[rev-vdW-DF2] PdPtSTe3 (P3m1, no. 156), atomically thin sheet, 2 layers thick: cleavage energy E_cl = 0.85 J/m2
[r2SCAN+D3(BJ)] I2OTa (C2/m, no. 12), atomically thin sheet, 2 layers thick: cleavage energy E_cl = 0.27 J/m2
[HSE06+D3] disodium hexachloropalladate (Na2PdCl6) (R-3, no. 148), atomically thin sheet, 4 layers thick (remark: doubtful: the cell may not be fully relaxed): cleavage energy E_cl = 0.20 J/m2
[rVV10] GeRhTe3 (R-3), sheet, 1 layer: cleavage energy E_cl = 0.42 J/m2
[r2SCAN+rVV10] GeI2La2 (P-3m1, no. 164), atomically thin sheet, 2 layers thick: cleavage energy E_cl = 0.20 J/m2
[DFT (LDA)] barium rhodium fluoride BaRh2F12 (P-1, no. 2), atomically thin sheet, 1 monolayer: cleavage energy E_cl = 0.47 J/m2
[rVV10] Bi2In2Sb2Te9 (Cm, no. 8), atomically thin sheet, 2 layers thick: cleavage energy E_cl = 0.44 J/m2
[rVV10] CaMgP2Se6 (R3, no. 146), atomically thin sheet, 4 layers thick: cleavage energy E_cl = 0.33 J/m2